How well do first-principles methods describe Na2Ga2GeSe6 (Fdd2)?

Density: calculated: r²SCAN+rVV10 4.14 g/cm³ | expt.: 4.133 g/cm³ (orthorhombic, single crystal, calculated from X-ray cell)